Calculated properties

crystal & space group & theory & result \\
\hline
NiAu2Sn4 & R-3m & r2SCAN meta-GGA & ε_2^inter(0.5 eV) 83; ε_2^inter(0.75 eV) 70; ε_2^inter(1 eV) 50; ε_2^inter(1.25 eV) 33; ε_2^inter(1.5 eV) 28; ε_2^inter(2 eV) 28 \\
YPd2Al2 & I4/mmm, no. 139 & r2SCAN meta-GGA & ε_2^inter(0.5 eV) 78; ε_2^inter(0.75 eV) 47; ε_2^inter(1 eV) 32; ε_2^inter(1.25 eV) 25; ε_2^inter(1.5 eV) 16; ε_2^inter(2 eV) 6.6 \\
SrCa2Zn4 & Immm, no. 71 & r2SCAN meta-GGA & ε_2^inter(3 eV) 2.8; ε_2^inter(5 eV) 3.5 \\
Ca3InGa2 & P4/mmm, no. 123 & r2SCAN meta-GGA & ε_2^inter(3 eV) 9.0; ε_2^inter(5 eV) 4.3 \\
TaFe2Pd & P4/mmm, no. 123 & r2SCAN meta-GGA & ε_2^inter(0.5 eV) 34; ε_2^inter(0.75 eV) 34; ε_2^inter(1 eV) 25; ε_2^inter(1.25 eV) 22; ε_2^inter(1.5 eV) 21; ε_2^inter(2 eV) 35 \\
Hf3In5 & Cmmm, no. 65 & r2SCAN meta-GGA & ε_2^inter(3 eV) 19; ε_2^inter(5 eV) 10 \\
La2AuIn2 & C2/m, no. 12 & r2SCAN meta-GGA & ε_2^inter(0.5 eV) 53; ε_2^inter(0.75 eV) 39; ε_2^inter(1 eV) 29; ε_2^inter(1.25 eV) 23; ε_2^inter(1.5 eV) 20; ε_2^inter(2 eV) 19 \\
MgIrZnSi & P-6m2, no. 187 & r2SCAN meta-GGA & ε_2^inter(0.5 eV) 6.4; ε_2^inter(0.75 eV) 9.5; ε_2^inter(1 eV) 6.0; ε_2^inter(1.25 eV) 6.8; ε_2^inter(1.5 eV) 15; ε_2^inter(2 eV) 12 \\
LaAl3Si2 & P6/mmm, no. 191 & r2SCAN meta-GGA & ε_2^inter(0.5 eV) 92; ε_2^inter(0.75 eV) 58; ε_2^inter(1 eV) 35; ε_2^inter(1.25 eV) 39; ε_2^inter(1.5 eV) 34; ε_2^inter(2 eV) 27 \\
Y8Bi3AsTe4 & R-3m, no. 166 & r²SCAN+rVV10 & ε_2^inter(3 eV) 8.8; ε_2^inter(5 eV) 10 \\
Pd2ZnAl & P4/mmm & r2SCAN meta-GGA & ε_2^inter(0.5 eV) 72; ε_2^inter(0.75 eV) 17; ε_2^inter(1 eV) 7.1; ε_2^inter(1.25 eV) 3.9; ε_2^inter(1.5 eV) 2.6; ε_2^inter(2 eV) 3.0 \\
LaRuGe & I4/mmm, no. 139 & r2SCAN meta-GGA & ε_2^inter(3 eV) 11; ε_2^inter(5 eV) 8.5 \\